{"formula": "an O vacancy near the interface of SiO2 on the polar faces of 4H-SiC", "case": "3.1 Å into the amorphous SiO2 from interface 1, the Si face, (0001), of 4H-SiC against SiO2, at a site bonded to 2 Si", "xc": "TASK", "remark": "one site in one model; a metastable level in HSE06; the same calculation in HSE06 missed its lab check", "ε(+2/+1) − E_VBM, 4H-SiC [eV]": 0.73}